{"compound": "HfZrTi2O8", "space_group": "Imm2", "system": "-0.8% biaxial strain in the (001) plane", "method": "GGA-PBEsol", "calculated band gap [eV]": 2.38}
{"compound": "ZnN2H4Te", "space_group": "P21", "method": "HSE06@PBE", "calculated smallest direct gap [eV]": 3.237}
{"compound": "SrAl₂SnO₆", "space_group": "#155", "method": "HSE06@PBE", "calculated band gap [eV]": 2.07}
{"compound": "ordered Cd₀.₅Zn₀.₅O", "space_group": "#156", "method": "r²SCAN", "volume [Å³ per atom]": 14.1}
{"compound": "Ga₃P₂As", "space_group": "#156", "method": "GGA-PBEsol", "calculated band gap [eV]": 1.19}
{"compound": "MgZnSi₂O₆", "space_group": "#146", "method": "GGA-PBEsol", "lattice constant a [Å]": 4.754, "lattice constant c [Å]": 13.70, "density [g/cm³]": 4.494, "mean distance to the nearest neighbour [Å]": 1.818}
{"compound": "MnMg", "space_group": "#221", "method": "PET-OMat-S (machine-learned potential)", "remark": "not the ground state; without LO-TO splitting", "top optical phonon [cm⁻¹]": 268}
{"compound": "Ni6SbSe2", "space_group": "I4mm", "method": "r²SCAN", "density of states within about 0.2 eV of the Fermi level [states/eV per atom]": 0.745}
{"compound": "In₂PCl", "space_group": "#187", "method": "HSE06@PBE", "calculated smallest direct gap [eV]": 1.185}
{"compound": "InAlS₃", "space_group": "#194", "system": "+1% [112̄0] uniaxial strain", "method": "HSE06@PBE", "calculated smallest direct gap [eV]": 2.191}
{"compound": "Zr₃Fe₆Sn₂C", "space_group": "#164", "method": "DFT-LDA", "remark": "doubtful: it includes the strain energy of another functional's geometry", "energy of formation [eV per atom]": 0.02}
{"compound": "Mg₆CoNi₂", "space_group": "#3", "system": "(001) in-plane biaxial strain of +2%, no out-of-plane cell relaxation", "method": "GGA-PBEsol", "density of states within about 0.4 eV of the Fermi level [states/eV per atom]": 0.674, "spin polarisation near the Fermi level [%]": -26.43, "largest spin moment on one atom [μB]": 0.928, "energy relative to the unstrained cell [meV/atom]": 6.387, "mean in-plane stress, positive in tension [GPa]": 2.894}
{"compound": "B₆N₅As", "space_group": "#155", "method": "optB88-vdW", "calculated band gap [eV]": 1.56}
{"compound": "NiCd₄", "space_group": "#229", "method": "PET-OMat-S (machine-learned potential)", "remark": "without LO-TO splitting", "top optical phonon [cm⁻¹]": 217}
{"compound": "Ti2CSi", "space_group": "Pmc21", "method": "optB88-vdW", "remark": "doubtful", "density of states within about 0.2 eV of the Fermi level [states/eV per atom]": 0.266}
{"compound": "HfSiO₄", "space_group": "#119", "system": "(001) in-plane biaxial strain of +1.5%, no out-of-plane cell relaxation", "method": "GW (G0W0@PBE)", "calculated smallest direct gap [eV]": 6.268}